Calculated properties

We ran HSE06 on Au2GaTe3 (space group Cc) (remark: doubtful: it includes the strain energy of another functional's geometry) and found that its enthalpy of formation is -0.21 eV/atom.